First-principles data

Formula	Case	Method	Remark	In 1s binding energy shift in the initial-state approximation, relative to the In mean in the pristine film [eV]	In 1s binding energy shift in the initial-state approximation, relative to the same atom without the defect [eV]
a-In-Ga-O (cation ratio In:Ga = 2:1)	In atom (bonded to 6 O; 3.97 Å from the defect) at interstitial H (charge +1; as a hydroxyl; nearest metals In at 2.6 Å, In at 2.8 Å, In at 2.8 Å, Ga at 3.3 Å and In at 3.6 Å)	DFT (r2SCAN)	not checked against measurements; a learned potential made the glass; without the cell's charged background, about 0.2 eV higher per unit of positive charge; with the core hole its sign may differ	-0.37	-0.02